Computed values

4H-SiC (P63mc), C on Si's site next to vanadium (V, which isn't a vacancy) on Si's site, 4H polytype, charge 0, spin 1/2, on the quasi-cubic site of Si and the quasi-cubic site of Si, about C1 symmetry by PBEsol on HSE06 geometries → total spin population on the C atoms 0.02 electrons, total spin population on the Si atoms 0.09 electrons, total spin population on the V atoms 0.89 electrons
hydroxylated anatase TiO2(001), with 4.7 terminal OH per nm², surface Ti atom (bonded to 5 O, and to F of the adsorbate; 1.6 Å below the adsorbate-free surface's top heavy atom) beside reacted HF (split into F (on Ti) and H (on O)), coverage 0.78 per nm² by r²SCAN ΔSCF on r²SCAN+rVV10 geometries (remark: its lab check passed, but had no case like this; the real surface's full reconstruction is left out; its calibration, in a metal, may not carry over; other products may be lower; less sure for a transition metal in a compound) → Ti 2p3/2 core-level binding energy (CLBE, from the surface's pre-adsorption vacuum level, aligned to one measured peak) 463.77 eV
zinc-blende CdS (F-43m), interstitial Pt, with the pure elements as reservoirs by hybrid DFT (HSE06) (remark: a lower state may be missing; a hybrid suits this metal reservoir poorly; not checked against measurements) → defect formation energy E^f for a mid-gap Fermi level 1.53 eV, favoured charge state with the Fermi energy at the middle of the band gap 0.00 e, ΔEf(q = +2) with the Fermi energy at the VBM 0.37 eV, ΔEf(q = +1) with the Fermi energy at the VBM 0.68 eV, ΔEf(q = 0) with the Fermi energy at the VBM 1.53 eV
BN (boron nitride) (F-43m), C_N–H_i complex, charge -1, spin 1/2, about Cs symmetry, nucleus: N with 4 B at 1.54 to 1.58 Å, 3.65 Å from the atom with the most spin by hybrid DFT (HSE06) (remark: this charge is never the stable one) → nitrogen-14 hyperfine interaction tensor eigenvalue closest to zero 17.5 MHz, principal component of A(¹⁴N) with the second-largest magnitude 17.5 MHz, largest-magnitude principal value of the ¹⁴N hyperfine tensor 19.4 MHz, core polarisation term of the ¹⁴N isotropic HFCC -0.22 MHz
amorphous InGaZnO4 with 6.9 OH per nm², band of the antisymmetric deformation of CH3 bonded to Ga (2 modes per cell) at the reacting site after the step O-GaMe2* + H2O → O-GaMe(OH)* + CH4 (earlier: GaMe3 binds at O-H and loses Me as CH4), 1.2 nm² cell by DFT (PBEsol) (remark: not checked against measurements; one small patch, and a learned potential made the glass; the product may have lower forms; rough, from few k-points) → infrared intensity per cell, sum of the two in-plane polarizations 3.4 km/mol
amorphous Si44O66 cell representing SiOₓ at x = 1.5, reaction Si-O + NH3 → Si-NH2 + H-O of one molecule with one Si-O bond, one Si–O–Si linkage of 141° picked for low TS energy, reacting bond 1.64 Å, with 3 O and 1 Si on the attacked Si and 2 Si on the leaving O by r²SCAN+rVV10 (remark: this method missed its lab check on reaction energies; the glass is a bond-switching model) → ΔrG at 25 °C and gas partial pressures of 1 bar each 0.87 eV, ΔrG at 400 °C and gas partial pressures of 1 bar each 1.46 eV, ΔrG at 900 °C and gas partial pressures of 1 bar each 2.20 eV
zirconium-doped wurtzite ZnO (2.08% of the cation sites) with 2.08% compensating cation vacancies, stress-free, Zn46ZrO48 SQS supercell, one configuration by hybrid DFT (HSE06) (remark: the same calculation in r2SCAN+rVV10 missed its lab check) → ε∞,⊥ 3.71, ε∞ parallel to c 3.77
reaction Ni(cyclo[CCHCHCHCH])* → Ni* + cyclo[CCHCHCHCH]* on Ni/Si-terminated NiSi(010) (axes b < a < c) by harmonic transition-state theory on rev-vdW-DF2 (remark: this method missed its lab check on barriers; the saddle has no imaginary mode on a rigid slab) → log10(k1/s⁻¹), forward step, T = 200 °C 8.2, log10(k1/s⁻¹), forward step, T = 300 °C 9.0, log10(k1/s⁻¹), forward step, T = 400 °C 9.6, log10 of the reverse rate coefficient in s⁻¹ per surface site at 300 °C, for unit coverages of the reacting species 7.6
amorphous Al2O3 surface at a coverage of 7.2 OH per nm², intact adsorbed W(NtBu)2(NMe2)2, surface coverage 0.45 nm⁻² by r²SCAN on r²SCAN+rVV10 geometries (remark: one small patch, and a learned potential made the glass; the surface is metastable, as it has a lower form; at best metastable, as a reacted form is lower) → ΔVL on adsorption with respect to the adsorbate-free substrate -0.46 eV
m-zirconia, Ti_Zr–O_i complex, charge +1, spin 1/2, about C1 symmetry, nucleus: O with 1 O at 1.35 Å, 1 Ti at 2.11 Å and 2 Zr at 2.37 to 2.42 Å, 1.35 Å from the atom with the most spin by r²SCAN on HSE06 geometries → ¹⁷O NQCC -14.7 MHz, Voronoi spin population of the atom 0.234 electrons
layered hexagonal (held flat) AlN with Li on 8.33% of the cation sites and Ti on 16.7% of the cation sites, stress-free, one quasi-random Al36Ti8Li4N48 cell by r²SCAN+rVV10 → N effective coordination number 4.7, average bond distance of N to its bonded neighbors 1.961 Å
a free-standing (111) film of 6 cation layers cut from polar orthorhombic (Pca21) Hf0.5Zr0.5O2, polar axis c, Hf and Zr in alternate planes, with 1 × (OH⁻ added on the positive face and H⁺ added on the negative face), doped with 2 Gd for Hf and 1 O vacancy per 45 Å² cell, dopants in the outermost cation layer at the polarization's negative face by r²SCAN+rVV10 (remark: not checked against measurements; includes a lasting rearrangement of the host; sensitive to the arrangement of H) → vacuum-level offset of the doped film minus that of the undoped film (positively polarized surface relative to negatively polarized surface) 0.77 eV
amorphous gallium-zinc oxide (5:1 Ga:Zn), Ga atom (bonded to 6 O at 1.89 to 2.19 Å) (the lower in coupling of 2 such), undefected host, quenched structure no. 6 by r²SCAN with semicore states (remark: such values missed their lab check; a learned potential made the glass) → ⁷¹Ga quadrupole coupling C_Q (eQV_zz/h) -20.7 MHz
chd adsorbed on Ru(0001) precovered with 1.9 chd per nm², 1.59 nm² cell, chd: 1,3-cyclohexadiene by RPBE//rev-vdW-DF2 (remark: the same calculation in rev-vdW-DF2 missed its lab check on clean surfaces) → adsorbate binding energy (negative = attractive) 0.11 eV
gas-phase reaction HfCp2Cl2 + cyclo[OSiH2OSiH2OSiH2] → Hf(OSiH2OSiH2OSiH2(cyclo[CHCHCHCHCH]))CpCl2, second reactant: a molecular model of a siloxane ring of three Si; surface modeled: silica by PW6B95-D3(BJ)//ωB97X-D3(BJ) (remark: not checked against measurements) → enthalpy of reaction at 298 K 46.9 kJ/mol
a Si vacancy near the interface of Si2N2O on Si(001), 3.5 Å into the Si from interface 2, at a site bonded to 4 Si, Fermi level at the VBM of Si, against Si by hybrid DFT (HSE06) (remark: one site in one model; includes a wider rearrangement of the stack; its rebonding leaves an atom further out short of a bond; not checked against measurements) → defect formation energy E_f for q = +2 2.39 eV, defect formation energy E_f for q = +1 2.07 eV